Computed values

Calculations on the reaction Cd(NH3)* + 2 F* → Cd vacancy + CdF2(NH3)(g) at a top Cd atom (originally bonded to 7 F) on CdF2 surface with (111) orientation (1.50 nm² cell) with ωB97M-V//r²SCAN+rVV10 (remark: not checked against measurements) yield an etch product desorption energy of 4.93 eV.

Calculations on one N2 molecule in amorphous TiO2 (at one cell's bottleneck, in a ring of 6 Ti and 6 O atoms, centred 1.52 Å from the nearest atom of the undisturbed glass, closest contact N to Ti 2.09 Å, at the transition state) with r²SCAN+rVV10 (remark: a learned potential made the glass; bonds of the glass change; one of the path's saddles is unconfirmed, so the barrier may be too low; a lower path may be missing) yield a net Bader charge on the molecule of -0.18 e, a molecular bond length of 1.114 Å, a Δr_max of the host atoms of 0.94 Å and a strain energy E_strain of the host glass of 2.43 eV.

Calculations on the band of the C-C stretch of CH2 bonded to two C (mixed with the bend of CH bonded to two C and Ru; one mode per cell) at the reacting site after the step Ru(chd)(CO)3 → Ru(chd)(CO)2* + CO (chd = 1,3-cyclohexadiene) on hydroxyl-terminated α-Al2O3(0001) (15.3 μ-OH/nm²) (1.4 nm² cell) with GGA-PBEsol (remark: such values missed their lab check in r2SCAN+rVV10; the product may have lower forms) yield a harmonic wavenumber of 874 cm⁻¹.

Calculations on an O atom (bonded to 1 In, 1 Ga and 2 Zn at 1.97 to 2.16 Å) in amorphous oxide with a metal composition of In:Ga:Zn = 1:3:6 (defect-free, quenched sample 5) with r²SCAN (remark: such values missed their lab check; a learned potential made the glass) yield a ¹⁷O quadrupole coupling C_Q (eQV_zz/h) of 4.17 MHz and an asymmetry parameter of the nuclear quadrupole interaction of 0.44.

With rev-vdW-DF2, we obtain for the band of the symmetric Rh-O stretch of O bonded to three Rh (one mode per cell) at the reacting site after the step OMe* → O* + CH3* (earlier: OMe is adsorbed alone) on clean Rh(111) (1.0 nm² cell) (remark: the product may have lower forms) a mean bond distance of the stretching bonds of 2.000 Å.

Calculations on Ir_Ti in a-TiSi (mean over sites) with PBEsol on r²SCAN geometries (remark: not checked against measurements; a learned potential made the glass; some hops differ from the host atom's; sites were chosen for an easy hop of the host's atom) yield an impurity–vacancy binding energy with a neighboring V_Ti (positive values mean attraction) of -0.41 eV and an activation energy of the vacancy hop relative to that of Ti itself (difference in barriers minus vacancy binding) of 0.12 eV.

With optB88-vdW//rev-vdW-DF2, we obtain for H transfer from adsorbed NH3 to adsorbed acac, giving Hacac* + NH2*, on Ir(100) (Hacac: acetylacetone (enol), acac: acetylacetonate) (remark: the same calculation in rev-vdW-DF2 missed its lab check) a transition-state energy relative to the separately adsorbed reactants of 0.97 eV.

Calculations on Ir on Hf's site in monoclinic HfO2 (P21/c) (charge -2, spin 1/2, about C1 symmetry, nucleus: Ir with 4 O at 1.93 to 2.08 Å and 1 Hf at 2.85 Å, part of the defect and with the most spin) with PBEsol on HSE06 geometries (remark: this charge is never the stable one) yield a net unpaired spin inside the atomic Voronoi polyhedron of 0.758 electrons.

With r²SCAN, we obtain for the point defect La_W in W2N (I41/amd) a Bader charge on La of 1.18 e, a La site moment, m(La) of 0 μB, a defect relaxation volume of 13.9 Å3, a shortest La-N interatomic distance of 2.33 Å and a shortest La-W interatomic distance of 2.95 Å.

Calculations on the point defect Ti_Bi in rhombohedral Bi2Se3 (R-3m) (with the pure elements as reservoirs) with rev-vdW-DF2 with HSE06 band edges (remark: not checked against measurements) yield a midgap formation energy of -1.90 eV and an energetically most favorable charge state, Fermi level halfway between VBM and CBM of 1 e.

With r²SCAN with half a core hole, we obtain for an O atom (neighbours Ga at 1.81 Å (which has 4 O), Ga at 1.93 Å (5 O), Ga at 1.95 Å (5 O)) in amorphous Ga-Zn oxide (Ga:Zn = 5:1) (defect-free, quenched sample 2, 1 eV broadening, energy scale calibrated to ZnO's measured peak) (remark: not checked against measurements; a learned potential made the glass) an oxygen K-edge photoabsorption cross section at peak 1 of 4 of 1.21 Mb, a σ_abs at O K-edge peak 2 of 4 of 1.13 Mb, a σ_peak (O K-edge XAS, peak 3 of 4) of 0.85 Mb and an O K-edge XAS intensity at the top of peak 4 of 4 (as a cross section) of 0.50 Mb.

Calculations on the bimolecular surface step from Al(N(CH3)2)3* + NiCl2* to Al(N(CH3)2)3Cl* + NiCl* on NiAl(100) terminated by Al atoms with optB88-vdW//rev-vdW-DF2 (remark: the same calculation in rev-vdW-DF2 missed its lab check; close to its periodic image, so may depend on the cell's size) yield a transition-state energy relative to the separately adsorbed reactants of 0.94 eV.

Calculations on a Ga atom (bonded to 4 O; 2.73 Å from the defect) at interstitial H (charge -1; as a hydroxyl; nearest metals Ga at 2.4 Å, Ga at 2.6 Å, In at 2.6 Å, Ga at 2.7 Å and In at 3.0 Å) in amorphous In-Ga oxide (In:Ga = 1:2) with HSE06 on r²SCAN geometries (remark: such values missed their lab check; a learned potential made the glass; metals trap two of the electrons, and in HSE06 such forms are almost never as stable as charge +1) yield a ⁷¹Ga QCC (C_Q) of 12.4 MHz.

Calculations on an In atom (neighbours O at 2.05, 2.11, 2.13, 2.18 and 2.23 Å; nearest metal Zn at 3.22 Å; 2.33 Å from the defect) at an O vacancy (charge +2; the missing O was bonded to 3 In and 1 Ga; nearest metals In at 2.2 Å, In at 2.3 Å, In at 2.5 Å, Ga at 2.6 Å and Ga at 3.1 Å) in amorphous oxide with a metal composition of In:Ga:Zn = 2:1:3 with HSE06 on r²SCAN geometries (remark: such values missed their lab check, which had only other elements; a learned potential made the glass) yield a C_Q(¹¹⁵In) of 200 MHz and an asymmetry parameter of the nuclear quadrupole interaction of 0.34.

Calculations on the reaction HBr(g) → HBr(surface, split or whole) on initially bare WO3(001) (monoclinic phase) + 1.8 HBr/nm² adsorbed (1.08 nm² cell) with HSE06//r²SCAN+rVV10 (remark: not checked against measurements) yield a ΔE_r averaged over coverage from 0 to this value of -0.47 eV and an average reaction energy from 0.9 per nm² to this coverage of -0.65 eV.

Calculations on the reaction NH3* + O* → NH2* + OH* on Si-terminated Mo5Si3(110) with r²SCAN+rVV10//rev-vdW-DF2 (remark: the same calculation in rev-vdW-DF2 missed its lab check; the barrier may be too low, as DFT didn't follow the whole path) yield a transition-state energy relative to the separately adsorbed reactants of 0.91 eV.